Simulation summary

| crystal | symmetry | system | method | remark | result |
|---|---|---|---|---|---|
| Ga1 Ta1 V2 | P4/mmm, #123 | Si_Ga, 1-in-8 replacement | r2SCAN meta-GGA | - | a-axis lattice constant 3.205 Å; unit cell dimension c 5.711 Å; average bond length at the dopant site (14 nearest neighbors) 2.820 Å; ΔV_atom/V_atom -0.512 % |
| C2 Ca1 Co1 Fe1 | I-4m2, #119 | Zr_Ca, 1-in-5 replacement | r2SCAN+SOC | - | D(E) averaged from about 0.4 eV below to about 0.4 eV above E_F 0.417 states/eV per atom |
| GaAl2Sb3 | Cc | (010) surface, 19.5 Å film | HSE06 hybrid DFT | - | valence band maximum below the vacuum level 5.1 eV |
| Ba4SbTe2Br | I4/mmm | (100) surface, 13.8 Å film | rev-vdW-DF2 | - | calculated minimum direct band gap 0.733 eV |
| (110) Al1 Pd2 Y3 surface | P4/mmm, #123 | film thickness 4.9 Å | DFT (PBEsol) | - | work function φ 3.1 eV |
| (001) In1 Rh2 Ta2 surface | I4/mmm, #139 | film thickness 8.4 Å | HSE06 hybrid DFT | - | calculated band gap 0.0 eV |
| pyrite-type GeN2 | - | Br_Ge, 1-in-8 replacement | MS2 | doubtful: it includes the strain energy of another functional's geometry | substitutional energy 8.7 eV |
| (001) Co6 Fe5 Si1 surface | Immm, #71 | film thickness 17.7 Å | r2SCAN meta-GGA | - | specific surface energy 2.8 J m⁻² |
| Pb5 S5 Se2 Sn2 | Cm, #8 | v_S^{×} (site 5 of 5), pure-element reservoirs, 42-atom supercell | PET-OMat-S (machine-learned potential) | - | E_form 1.9 eV |
| Pd2 Ti1 | I4/mmm, #139 | Cd_Ti, 1-in-9 replacement | r2SCAN meta-GGA | - | a-axis lattice constant 3.245 Å; unit cell dimension c 8.748 Å; average bond length at the dopant site (14 nearest neighbors) 2.922 Å; ΔV_atom/V_atom 0.853 % |
| As2 Pt1 Rb4 | R-3m, #166 | P_As, 1-in-8 replacement | DFT (PBEsol) | - | substitutional energy 0.0 eV |
| (10-10) Ba1 Bi3 Ti1 surface | P63/mmc, #194 | film thickness 19.5 Å | DFT (PBEsol) | - | D(E) averaged from about 0.2 eV below to about 0.2 eV above E_F 0.614 states/eV per atom |